Calculated properties

Crystal	Symmetry	Case	Method	Remark	Result	experiment
intermetallic MgAg2Ga5	Pbam	neutral gallium vacancy (next to 4 Ag, 6 Ga and 2 Mg), 32-atom cell, from the pure elements	MACE-MPA-0 (machine-learned potential)	-	formation energy 0.09 eV	-
(1 0 0) Rb2MgClBr3 surface	Immm	10.0 Å film	r2SCAN+D3(BJ)	-	electron affinity 1.53 eV	-
(1 0 0) Cu2SiS3 surface	Cmc21	10.8 Å film	r²SCAN	-	surface energy 0.26 J/m²	-
Ta6VFe	I4/mmm	neutral Fe vacancy, 32-atom cell, from the pure elements	r²SCAN	-	formation energy 2.86 eV	-
intermetallic ZrPdIn5	P4/mmm	neutral palladium vacancy, 28-atom cell	PBEsol	-	density of states within about 0.4 eV of the Fermi level 0.482 states/eV per atom	-
HgZn2SSe2	I-4m2	(100) surface, 6.0 Å film	TASK	-	electron affinity 3.49 eV	-
Ag5Cu4	P-3m1	-	r2SCAN+SOC	doubtful: it includes the strain energy of another functional's geometry	formation energy 0.09 eV per atom	-
scandium iridium oxide ScIrO4	P21/c	(0 0 1) surface, 10.6 Å film	r2SCAN+rVV10	-	surface energy 1.61 J/m²	-
ordered In0.25Ga0.75Se0.75S0.25	Pm	two-dimensional crystal, 1 layer	LDA	-	ionization potential 5.91 eV	-
(0001) intermetallic NbAu4 surface	R-3m	11.9 Å film	PBEsol	-	work function 5.08 eV	-
Ba3In2O4S2	I4/mmm	-	B3LYP	-	computed widest gap near the Fermi level 1.625 eV; computed gap between filled and empty levels 1.625 eV	-
(1 0 0) EuFCl surface	P4/nmm	4.0 Å film	r²SCAN	-	net magnetic moment 2.33 μB per atom	-
(1 1 0) intermetallic Ta5W surface	P4/mmm	6.9 Å film	r²SCAN	-	surface energy 2.75 J/m²	-
ordered InGa0.5Al0.5O3	P1	neutral native oxygen interstitial, 30-atom cell	r²SCAN	-	largest shift of a host atom 0.803 Å	-
Mg2YPd3	P4/mmm	neutral O interstitial, 24-atom cell, from the pure elements	MACE-MPA-0 (machine-learned potential)	-	formation energy -3.88 eV	-
iron(II) niobate	C2/m	-	SCAN+rVV10	-	largest spin moment on one atom 3.651 μB	FeNb2O6 (Pbcn): ordered moment = 3.87 μB (for Fe, 4.2 K)
MgLi2SiSe2S2	C2	-	PBEsol	-	volume 21.3 Å³ per atom	-
Ac2MnO2Se2	P-1	neutral selenium vacancy, 28-atom cell, from the pure elements	r2SCAN+rVV10	doubtful: it includes the strain energy of another functional's geometry	formation energy 4.74 eV	-
ordered W0.5Mo0.5S1.5Se0.5	Pmc21	two-dimensional crystal, 1 layer	r2SCAN+D3(BJ)	-	formation energy -0.86 eV per atom	-
Sc2RuZn4	P4/nmm	-	PBEsol	-	elastic constant C33 200.2 GPa; elastic constant C44 54.26 GPa; Poisson's ratio (Hill average) 0.266; longitudinal speed of sound in a polycrystal 5.398 km/s; transverse speed of sound in a polycrystal 3.049 km/s; elastic Debye temperature 403.5 K	-
L12 Au3Cu	-	cobalt-on-gold substitution, 1 in 24	HSE06	-	substitution energy -0.12 eV	-
ordered WHf0.5Ti0.5SiGe3	C2	-	PBEsol	-	volume 15.3 Å³ per atom	-
InGa4P5	R3m	Zn substituting for Ga (site 2 of 4), 25% Zn	r²SCAN	-	lattice constant a 3.900 Å; mean distance from the doped site to its 4 nearest neighbours 2.373 Å; change in volume per atom -0.577 %	-
(1 1 0) intermetallic VRh8 surface	I4/mmm	11.3 Å film	PBEsol	-	surface energy 2.68 J/m²	-